Computed values

[HSE] Ca3RhZn3 (space group P-1), Al_Zn center (3-fold site), site fraction 1/12: substitution energy = -0.64 eV